Crystal; Symmetry; Method; Reflectance at a wavelength of 450 nm [%]; Reflectance at a wavelength of 550 nm [%]; Reflectance at a wavelength of 633 nm [%]; Reflectance at a wavelength of 650 nm [%]
SmCdGa; P-62m; r2SCAN; 57; 57; 53; 53
Sr3Mg2Bi4; C2/m; r2SCAN+rVV10; 45; 40; 36; 36
MgHfCo4; F-43m; r2SCAN; 54; 56; 62; 62
YPt2CuSi2; P-3m1; r2SCAN; 32; 54; 67; 68
Sc2RhB6; Pbam; r2SCAN; 46; 45; 46; 46
Mg3Ag2Ga4; C2/m; r2SCAN; 72; 69; 66; 66
MgRh3Ga2; P-3m1; r2SCAN; 50; 49; 50; 51
BaMg11Au; C2/m; r2SCAN; 78; 78; 79; 79
Mg7Sn; P-6m2; r2SCAN; 86; 86; 86; 86
Ca2Ga7Ge; P-4m2; r2SCAN; 62; 59; 60; 60
Pd5GaTe; P4/mmm; r2SCAN; 59; 63; 68; 68
SrMgAu2; R-3m; r2SCAN; 58; 57; 67; 68
Cu8AuAl2; C2/m; r2SCAN; 53; 62; 81; 83
SrNiZn; C2/m; r2SCAN; 55; 55; 54; 53
SrIn6Sn2; P4/mmm; r2SCAN; 77; 76; 77; 78
PrAs; P4/mmm; r2SCAN+rVV10; 45; 49; 46; 46
FrAmS2; R-3m; r2SCAN+rVV10; 18; 21; 21; 20
Sr2Ru2GeN; Immm; r2SCAN; 44; 49; 51; 50
LaTiSn3; P63/mmc; r2SCAN; 54; 60; 57; 56
Sr2PtZn; P21/m; r2SCAN; 41; 52; 48; 47
SnP4; P21/c; r2SCAN; 44; 45; 46; 46
La3RuAl3Sn2; P-62m; r2SCAN; 51; 51; 49; 48
CaCo2B2N; I4/mmm; r2SCAN; 46; 54; 56; 56
ScPd3Ga2; P-3m1; r2SCAN; 38; 44; 49; 51